Within DFT (LDA), Fe2MoB4 (Immm) (-1.5% uniaxial deformation along [010]) is found to have a near-Fermi-level density of states (DOS, window half-width ≈ 0.2 eV) of 0.609 states/eV per atom, a spin polarization P close to the Fermi level of -60.06 % and a largest atomic spin magnetic moment of 0.671 μB.